Task: estimate the EAM (force field) result for Co10 Cu1 Ni1 [P3m1, No. 156].
Answer: volume 11 Å³ per atom